Task: estimate the HSE12s+SOC result for CaAuPtGe₂ (I4̄m2).
Answer: density of states within about 0.2 eV of the Fermi energy 0.357 states/eV per atom

Q: What does r²SCAN give for TiTaCr₄ (F4̄3m) (+2% biaxial strain in the (110) plane, other dimensions held)?
A: The density of states within about 0.2 eV of the Fermi energy is 0.580 states/eV per atom, the E_strained − E_unstrained is 17.17 meV/atom and the mean in-plane stress (negative in compression) is 9.782 GPa.

Task: estimate the rev-vdW-DF2 result for ZnCuAl (Ama2).
Answer: density of states within about 0.2 eV of the Fermi energy 0.156 states/eV per atom

Task: estimate the HISS+SOC result for AuMg5 (P-62m).
Answer: density of states within about 0.2 eV of the Fermi energy 0.209 states/eV per atom

Task: estimate the HSE06 result for Hf₂GaAs₃ (P4̄m2).
Answer: density of states within about 0.2 eV of the Fermi energy 0.269 states/eV per atom

Q: What does vdW-DF3-opt2 give for TiNbGaAl (Pmmm) (-2% biaxial strain in the (100) plane)?
A: The density of states within about 0.2 eV of the Fermi energy is 0.566 states/eV per atom, the average band velocity magnitude at EF is 4.727 10⁵ m/s, the E_strained − E_unstrained is 4.443 meV/atom and the mean in-plane stress (negative in compression) is -2.347 GPa.

In experiments on unstrained Fe0.5Ni0.5 (alloy, Fm-3m), the ordered moment is 2.6 μB (for Fe, neutron diffraction and magnetometry).
Task: estimate the TPSS result for L10 NiFe (P4/mmm) (+1.2% shear strain between [001] and [100]).
Answer: density of states within about 0.2 eV of the Fermi energy 0.603 states/eV per atom, average band velocity magnitude at EF 4.754 10⁵ m/s, spin polarisation of the electronic states near the Fermi level -43.42 %, maximum site-projected spin moment 2.633 Bohr magnetons, E_strained − E_unstrained 0.707 meV/atom and shearing stress (τ) 1.694 GPa

Task: estimate the BEEF-vdW result for Ta2NbRu2Cu (P4mm).
Answer: density of states within about 0.2 eV of the Fermi energy 0.798 states/eV per atom